{"formula": "InGa3Sb4", "sg": "P-43m", "xc": "DFT-PBEsol", "InSb–GaSb mixing energy (F4̄3m endmembers as reference) [meV/atom]": 12.85}
{"formula": "CuAu-ordered InGaSb₂", "xc": "PBE+D3(BJ)", "remark": "doubtful: it includes the strain energy of another functional's geometry", "InSb–GaSb mixing energy (F4̄3m endmembers as reference) [meV/atom]": 15.09}